Calculated properties

Q: What does hybrid DFT (HSE06) give for a Be$_{\mathrm{Si}}$-Mg$_{\mathrm{Si}}$ pair in 4H-silicon carbide (in its lowest form at each charge) (remark: the spin is unsure; not checked against measurements)?
A: The transition level above the valence band top at a hydrostatic volume change of -1.5% (0/-1) is 0.684 eV, the transition level above the valence band top at a hydrostatic volume change of +1.5% (0/-1) is 0.692 eV, the transition level above the valence band top at +2% biaxial strain in the (001) plane (0/-1) is 0.678 eV, the transition level above the valence band top at -1% strain under uniaxial stress along [100] in the most favourable orientation (0/-1) is 0.591 eV and the transition level above the valence band top at +1% strain under uniaxial stress along [100] in the most favourable orientation (0/-1) is 0.668 eV.

Q: What does hybrid DFT (HSE06) give for a La$_{\mathrm{Hf}}$-Mg$_{\mathrm{Hf}}$ pair in ferroelectric orthorhombic hafnium oxide (in its lowest form at each charge) (remark: the supercell may bias an open shell's anisotropy; its two charges lie on unlike sites or axes; not checked against measurements)?
A: The transition level above the valence band top at a hydrostatic volume change of -1.5% (0/-1) is 0.950 eV, the transition level above the valence band top at a hydrostatic volume change of +1.5% (0/-1) is 0.991 eV, the transition level above the valence band top at -2% biaxial strain in the (001) plane (0/-1) is 0.979 eV, the transition level above the valence band top at +2% biaxial strain in the (001) plane (0/-1) is 0.942 eV, the transition level above the valence band top at -1% strain under uniaxial stress along [100] (0/-1) is 1.077 eV and the transition level above the valence band top at +1% strain under uniaxial stress along [100] (0/-1) is 0.864 eV.

Q: What does hybrid DFT (HSE06) give for a N$_{\mathrm{O}}$-Sc$_{\mathrm{Hf}}$ pair in HZO (HfZrO$_4$) (Pc) (an ordered alloy, in its lowest form at each charge) (remark: the supercell may bias an open shell's anisotropy; its two charges lie on unlike sites or axes; not checked against measurements)?
A: The transition level above the valence band top at a hydrostatic volume change of -1.5% (+1/0) is 2.065 eV, the transition level above the valence band top at a hydrostatic volume change of +1.5% (+1/0) is 2.079 eV, the transition level above the valence band top at -2% biaxial strain in the (001) plane (+1/0) is 2.045 eV, the transition level above the valence band top at -1% strain under uniaxial stress along [100] (+1/0) is 2.036 eV and the transition level above the valence band top at +1% strain under uniaxial stress along [100] (+1/0) is 2.100 eV.

Q: What does hybrid DFT (HSE06) give for a Ge$_{\mathrm{Zr}}$-Ge$_{\mathrm{Zr}}$ pair in baddeleyite (zirconia) (in its lowest form at each charge) (remark: not checked against measurements)?
A: The transition level above the valence band top at a hydrostatic volume change of -1.5% (0/-2) is 3.884 eV, the transition level above the valence band top at a hydrostatic volume change of +1.5% (0/-2) is 3.717 eV, the transition level above the valence band top at -2% biaxial strain in the (001) plane (0/-2) is 4.162 eV, the transition level above the valence band top at +2% biaxial strain in the (001) plane (0/-2) is 3.537 eV, the transition level above the valence band top at -1% strain under uniaxial stress along [100] (0/-2) is 3.853 eV and the transition level above the valence band top at +1% strain under uniaxial stress along [100] (0/-2) is 3.731 eV.

Q: What does hybrid DFT (HSE06) give for an In$_{\mathrm{Sn}}$-In$_{\mathrm{Sn}}$ pair in rutile tin dioxide (P4$_2$/mnm) (in its lowest form at each charge) (remark: the pair may not be bound; the supercell may bias an open shell's anisotropy; not checked against measurements)?
A: The transition level above the valence band top at a hydrostatic volume change of -1.5% (-1/-2) is 1.157 eV, the transition level above the valence band top at a hydrostatic volume change of +1.5% (-1/-2) is 1.144 eV, the transition level above the valence band top at -2% biaxial strain in the (001) plane (-1/-2) is 1.175 eV, the transition level above the valence band top at +2% biaxial strain in the (001) plane (-1/-2) is 1.132 eV, the transition level above the valence band top at -1% strain under uniaxial stress along [100] in the most favourable orientation (-1/-2) is 1.158 eV and the transition level above the valence band top at +1% strain under uniaxial stress along [100] in the most favourable orientation (-1/-2) is 1.152 eV.

Q: What does hybrid DFT (HSE06) give for the point defect Sc$_{\mathrm{Al}}$ in sapphire (alumina) (in its lowest form at each charge) (remark: the supercell may bias an open shell's anisotropy; not checked against measurements)?
A: The transition level above the valence band top at a hydrostatic volume change of -1.5% (0/-1) is 7.734 eV, the transition level above the valence band top at a hydrostatic volume change of +1.5% (0/-1) is 7.596 eV, the transition level above the valence band top at -2% biaxial strain in the (001) plane (0/-1) is 7.771 eV, the transition level above the valence band top at +2% biaxial strain in the (001) plane (0/-1) is 7.258 eV, the transition level above the valence band top at -1% strain under uniaxial stress along [100] in the most favourable orientation (0/-1) is 7.675 eV and the transition level above the valence band top at +1% strain under uniaxial stress along [100] in the most favourable orientation (0/-1) is 7.593 eV.

Q: What does hybrid DFT (HSE06) give for a Mg$_{\mathrm{C}}$-Si$_{\mathrm{C}}$ pair in carbon (C) (Fd$\bar{3}$m) (in its lowest form at each charge)?
A: The transition level above the valence band top at a hydrostatic volume change of -1.5% (+1/0) is 0.104 eV, the transition level above the valence band top at a hydrostatic volume change of +1.5% (+1/0) is 0.159 eV, the transition level above the valence band top at -2% biaxial strain in the (001) plane in the most favourable orientation (+1/0) is 0.034 eV, the transition level above the valence band top at +2% biaxial strain in the (001) plane in the most favourable orientation (+1/0) is 0.096 eV, the transition level above the valence band top at -1% strain under uniaxial stress along [110] in the most favourable orientation (+1/0) is 0.074 eV and the transition level above the valence band top at +1% strain under uniaxial stress along [110] in the most favourable orientation (+1/0) is 0.092 eV.

Task: estimate the hybrid DFT (HSE06) result for the point defect Sb$_{\mathrm{In}}$ in zinc-blende indium phosphide (F$\bar{4}$3m) (in its lowest form at each charge).
Answer: transition level above the valence band top at a hydrostatic volume change of -1.5% (+1/0) 1.182 eV, transition level above the valence band top at a hydrostatic volume change of +1.5% (+1/0) 1.132 eV, transition level above the valence band top at -2% biaxial strain in the (001) plane (+1/0) 1.104 eV, transition level above the valence band top at +2% biaxial strain in the (001) plane (+1/0) 0.992 eV, transition level above the valence band top at -1% strain under uniaxial stress along [110] (+1/0) 1.107 eV and transition level above the valence band top at +1% strain under uniaxial stress along [110] (+1/0) 1.108 eV